First-principles data

Formula, Space group, System, Theory, Average volume per atom [Å³ per atom]
Cs2PdF3Cl, Amm2, -, r2SCAN meta-GGA, 26.2
tetragonal CHN, "I4mm, No. 107", 1.5 GPa, rVV10, 11.2
Al3B2NAs4, R3m, -, MACE-MPA-0 (machine-learned potential), 16.7
beryllium cadmium selenide (BeCdSe2), "I-42d, No. 122", -, r2SCAN meta-GGA, 22.2
Ti-Mo-Pt compound Ti3Mo2Pt, "P4/mmm, No. 123", -, r2SCAN meta-GGA, 15.7
ordered AlP0.5Sb0.5, "P-4m2, No. 115", "biaxial ε∥ = -1%, (110) plane", DFT (PBEsol), 24.2
indium gallium arsenide (In5GaAs6), "P31m, No. 157", -, r2SCAN meta-GGA, 27.4
Cu2Ge4Sb5As, Cm, -, r2SCAN+SOC, 26.7